Calculated properties

* Fe_Mo defect in a free-standing 2H-MoS2 monolayer: r2SCAN+rVV10 (remark: a lower bound, as the guest's own compounds aren't counted; not checked against measurements) defect formation energy in the neutral charge state, Mo-rich limit, bulk bcc Fe as the Fe reservoir 3.54 eV, defect formation energy in the neutral charge state, S-rich limit, bulk bcc Fe as the Fe reservoir 0.76 eV